DFT results

[r2SCAN] Co3Al2Si (space group P-3m1, #164): modulus of rigidity = 118 GPa, Young's modulus E = 298 GPa
[r2SCAN] Ni3PdB2 (space group Fmm2, #42): ΔE_f = -0.17 eV/atom
[HSEsol] Hf4N4PoTe (space group P2/c, #13): calculated E_g = 1.41 eV
[r2SCAN] V5O9 (space group C2/c, #15): density = 4.39 g/cm^3, signed distance to the hull of all other phases (positive above) = 77 meV per atom, cohesive energy = 6.09 eV/atom, N(E_F) = 0.19 per eV per atom
[r2SCAN] Ta3W4C3 (space group P4/nmm, #129): net spin moment = 0.00 μ_B/atom
[HSE06 with spin-orbit coupling where it matters, at 300 K] Sc2Ga4O9 (space group C2/m), carriers: electrons: m*_DOS,e (HSE06) = 0.42 m0
[r2SCAN] MgCoGa2 (space group I4/mmm, #139), (310) slab (remark: perhaps lowered by a distortion): surface energy σ = 0.57 J/m²
[r2SCAN] defect chalcopyrite HgGa2S4 (space group I-4): r2SCAN electronic dielectric constant = 6.13
[LDA against the same mixture relaxed again] ScZrRuCu (space group P4/nmm, #129), compare: mixture: formation energy with respect to competing phases (LDA) = 46 meV per atom
[r2SCAN] LuCo2B2 (space group I4/mmm, #139): net spin moment = 0.00 μ_B/atom
[r2SCAN+rVV10] Pb2TiO4 (space group P42/mbc, #135), (001) slab, atoms: as cut, against: water: semilocal ionization energy = 5.24 eV, electron affinity (semilocal DFT) = 3.24 eV
[r2SCAN, at 300 K] Ag15CuTa15NbO48 (space group P1, #1): electron density-of-states effective mass = 1.15 m0, DOS effective mass m_d* for holes = 13.46 m0
[r2SCAN] Ni2CuZn4 (space group I4/mmm, #139): density = 8.59 g/cm^3, signed distance to the hull of all other phases (positive above) = 32 meV per atom, cohesive energy = 2.90 eV/atom, N(E_F) = 0.40 per eV per atom
[HSE06] MgNi7Ti4O16 (space group R-3m, #166): calculated E_g = 4.03 eV
[derived from HSE06, and from the study of self-trapping (r2SCAN, with the carrier's self-interaction removed), with any spin-orbit correction] Zn2(NH2)F3 (space group Pmn21): calculated E_g (incl. any SOC shift) − STH level depth = 2.81 eV
[the study of doping limits (r2SCAN+rVV10, against HSE06's band edges)] GaSbO3 (space group R-3, #148): E_F − E_V at the p-type doping limit = 1.13 eV
[r2SCAN] Ti6Ni17Ge4Si3 (space group Fmm2): density = 7.68 g/cm^3, signed distance to the hull of all other phases (positive above) = 14 meV per atom, cohesive energy = 5.14 eV/atom, N(E_F) = 0.53 per eV per atom
[r2SCAN+rVV10] ordered In0.25Ga0.75BO3 (space group R32, #155): electron band mass = 0.49 m0
[r2SCAN] CoRh6Pd (space group Fm-3m, #225): cell volume per atom = 13.7 A^3/atom
[r2SCAN] SrZn11 (space group I41/amd), (210) surface: work function φ = 3.84 eV
[r2SCAN] Ti4Au4C3 (space group R-3m, #166): incompressibility = 174 GPa
[r2SCAN] α-LiGaO2 (space group R-3m), (10-17) surface: surface energy σ = 1.01 J/m²
[r2SCAN] LaIrO3 (space group Pnma, #62): density = 9.89 g/cm^3, signed distance to the hull of all other phases (positive above) = 75 meV per atom, cohesive energy = 6.15 eV/atom
[r2SCAN] Li2TiN2 (space group Ibca, #73): net spin moment = 0.00 μ_B/atom